Computed values

Task: estimate the r²SCAN result for orthorhombic PtY$_{2}$Si$_{3}$ (Fmmm).
Answer: mean Bader basin volume (Y) 15.3 Å³, mean Bader basin volume (Pt) 28.2 Å³ and mean Bader basin volume (Si) 19.4 Å³

Q: What does r²SCAN give for Sr3Ag2In4 (C2/m)?
A: The mean Bader basin volume (Sr) is 20.7 Å³, the mean Bader basin volume (Ag) is 31.0 Å³ and the mean Bader basin volume (In) is 33.2 Å³.

Task: estimate the r2SCAN+U result for CoFeF6 (P-1).
Answer: mean Bader basin volume (Co) 7.1 Å³, mean Bader basin volume (Fe) 7.1 Å³ and mean Bader basin volume (F) 14.1 Å³

Q: What does r²SCAN give for MgIr3In2 (P4/mmm)?
A: The mean Bader basin volume (Mg) is 4.9 Å³, the mean Bader basin volume (Ir) is 21.5 Å³ and the mean Bader basin volume (In) is 13.5 Å³.

Q: What does r²SCAN give for cubic SrN$_{2}$O$_{6}$ (Pa-3)?
A: The mean Bader basin volume (Sr) is 16.7 Å³, the mean Bader basin volume (N) is 5.7 Å³ and the mean Bader basin volume (O) is 14.3 Å³.

Task: estimate the r²SCAN result for Rh3PdSn2 (Cmmm).
Answer: mean Bader basin volume (Rh) 16.5 Å³, mean Bader basin volume (Pd) 15.6 Å³ and mean Bader basin volume (Sn) 15.0 Å³

Task: estimate the r2SCAN+rVV10 result for monoclinic C$_{12}$H$_{8}$F$_{2}$N$_{2}$ (P2$_{1}$/c).
Answer: mean Bader basin volume (C) 10.0 Å³, mean Bader basin volume (H) 6.2 Å³, mean Bader basin volume (N) 14.1 Å³ and mean Bader basin volume (F) 15.7 Å³

Q: What does r2SCAN+rVV10 give for monoclinic GdRb$_{3}$P$_{2}$S$_{8}$ (P2$_{1}$)?
A: The mean Bader basin volume (Rb) is 27.6 Å³, the mean Bader basin volume (Gd) is 16.7 Å³, the mean Bader basin volume (P) is 9.8 Å³ and the mean Bader basin volume (S) is 31.0 Å³.

Q: What does r²SCAN give for cubic ThP (Fm-3m)?
A: The mean Bader basin volume (Th) is 22.8 Å³ and the mean Bader basin volume (P) is 27.8 Å³.

Task: estimate the r2SCAN+rVV10 result for tetragonal BiYb$_{2}$Cs$_{2}$As (P4mm).
Answer: mean Bader basin volume (Cs) 43.4 Å³, mean Bader basin volume (Yb) 21.0 Å³, mean Bader basin volume (Bi) 58.1 Å³ and mean Bader basin volume (As) 49.2 Å³

Task: estimate the r2SCAN+U result for babingtonite (Ca$_{2}$Fe$_{2}$Si$_{5}$O$_{15}$H).
Answer: mean Bader basin volume (Ca) 11.8 Å³, mean Bader basin volume (Fe) 8.6 Å³, mean Bader basin volume (H) 1.2 Å³, mean Bader basin volume (Si) 2.8 Å³ and mean Bader basin volume (O) 15.1 Å³

Task: estimate the r²SCAN result for tetragonal Sn$_{2}$Ni$_{4}$Ca (I4/mcm).
Answer: mean Bader basin volume (Ca) 13.9 Å³, mean Bader basin volume (Ni) 14.4 Å³ and mean Bader basin volume (Sn) 21.1 Å³

Task: estimate the r²SCAN result for orthorhombic Al$_{2}$PdMg (Pnma).
Answer: mean Bader basin volume (Mg) 6.4 Å³, mean Bader basin volume (Pd) 35.6 Å³ and mean Bader basin volume (Al) 13.2 Å³

Task: estimate the r2SCAN+rVV10 result for tetragonal GaGe$_{2}$Bi (I-42d).
Answer: mean Bader basin volume (Ga) 20.2 Å³, mean Bader basin volume (Ge) 26.6 Å³ and mean Bader basin volume (Bi) 34.9 Å³

Task: estimate the r2SCAN+U result for rhombohedral CoLa$_{2}$Ba$_{2}$Te$_{2}$O$_{12}$ (R-3).
Answer: mean Bader basin volume (Ba) 22.5 Å³, mean Bader basin volume (La) 17.5 Å³, mean Bader basin volume (Co) 9.2 Å³, mean Bader basin volume (Te) 8.5 Å³ and mean Bader basin volume (O) 13.0 Å³

Q: What does r²SCAN give for ZrNb3O6 (R-3)?
A: The mean Bader basin volume (Zr) is 10.5 Å³, the mean Bader basin volume (Nb) is 12.3 Å³ and the mean Bader basin volume (O) is 14.7 Å³.

Q: What does r2SCAN+rVV10 give for KNa2AgBr4 (Cmcm)?
A: The mean Bader basin volume (K) is 21.8 Å³, the mean Bader basin volume (Na) is 9.8 Å³, the mean Bader basin volume (Ag) is 22.7 Å³ and the mean Bader basin volume (Br) is 40.9 Å³.

Task: estimate the r2SCAN+rVV10 result for C13H11ClN2O7 (P-1).
Answer: mean Bader basin volume (C) 9.9 Å³, mean Bader basin volume (H) 5.6 Å³, mean Bader basin volume (O) 16.3 Å³, mean Bader basin volume (N) 8.7 Å³ and mean Bader basin volume (Cl) 5.4 Å³

Q: What does r²SCAN give for monoclinic ZnIrB (P2$_{1}$/m)?
A: The mean Bader basin volume (Ir) is 16.9 Å³, the mean Bader basin volume (Zn) is 11.7 Å³ and the mean Bader basin volume (B) is 7.0 Å³.

Q: What does r2SCAN+rVV10 give for Ni3PdSe8 (C2/m)?
A: The mean Bader basin volume (Ni) is 10.3 Å³, the mean Bader basin volume (Pd) is 15.1 Å³ and the mean Bader basin volume (Se) is 24.1 Å³.

Task: estimate the r²SCAN result for tetragonal Sn$_{3}$PtSr (I4mm).
Answer: mean Bader basin volume (Sr) 20.8 Å³, mean Bader basin volume (Pt) 28.9 Å³ and mean Bader basin volume (Sn) 27.2 Å³

Task: estimate the r²SCAN result for LaAu4Al8Ge (I4/mmm).
Answer: mean Bader basin volume (La) 22.2 Å³, mean Bader basin volume (Au) 37.1 Å³, mean Bader basin volume (Al) 8.2 Å³ and mean Bader basin volume (Ge) 28.4 Å³

Q: What does r²SCAN give for orthorhombic Ti$_{4}$GeSi$_{7}$ (I2$_{1}$2$_{1}$2$_{1}$)?
A: The mean Bader basin volume (Ti) is 9.8 Å³, the mean Bader basin volume (Ge) is 17.0 Å³ and the mean Bader basin volume (Si) is 16.3 Å³.

Q: What does r²SCAN give for Pt3Cd (Pm-3m)?
A: The mean Bader basin volume (Pt) is 17.1 Å³ and the mean Bader basin volume (Cd) is 12.9 Å³.

Q: What does r²SCAN give for hexagonal Fe$_{6}$CaAs$_{4}$ (P-6m2)?
A: The mean Bader basin volume (Ca) is 12.6 Å³, the mean Bader basin volume (Fe) is 12.1 Å³ and the mean Bader basin volume (As) is 20.4 Å³.

Task: estimate the r²SCAN result for tetragonal CuRuZrSc (P4mm).
Answer: mean Bader basin volume (Sc) 10.9 Å³, mean Bader basin volume (Zr) 14.0 Å³, mean Bader basin volume (Ru) 23.3 Å³ and mean Bader basin volume (Cu) 20.1 Å³

Q: What does r²SCAN give for trigonal CeTlNaF$_{6}$ (P-31c)?
A: The mean Bader basin volume (Na) is 8.3 Å³, the mean Bader basin volume (Tl) is 32.8 Å³, the mean Bader basin volume (Ce) is 16.1 Å³ and the mean Bader basin volume (F) is 18.8 Å³.

Task: estimate the r2SCAN+U result for orthorhombic Co$_{2}$AsO$_{5}$H (Pnnm).
Answer: mean Bader basin volume (Co) 10.0 Å³, mean Bader basin volume (H) 3.0 Å³, mean Bader basin volume (As) 7.7 Å³ and mean Bader basin volume (O) 14.6 Å³

Q: What does r²SCAN give for tetragonal AgPd$_{6}$Co (P4/mmm)?
A: The mean Bader basin volume (Co) is 11.0 Å³, the mean Bader basin volume (Pd) is 15.5 Å³ and the mean Bader basin volume (Ag) is 14.9 Å³.

Q: What does r²SCAN give for rhombohedral Mg$_{8}$LaSr$_{3}$ (R3m)?
A: The mean Bader basin volume (Sr) is 24.2 Å³, the mean Bader basin volume (La) is 34.5 Å³ and the mean Bader basin volume (Mg) is 32.5 Å³.

Q: What does r²SCAN give for MnP-type PdGe (Pnma)?
A: The mean Bader basin volume (Pd) is 17.0 Å³ and the mean Bader basin volume (Ge) is 15.2 Å³.

Q: What does r2SCAN+U+rVV10 give for K3CrBr6 (P21/c)?
A: The mean Bader basin volume (K) is 21.7 Å³, the mean Bader basin volume (Cr) is 10.2 Å³ and the mean Bader basin volume (Br) is 39.9 Å³.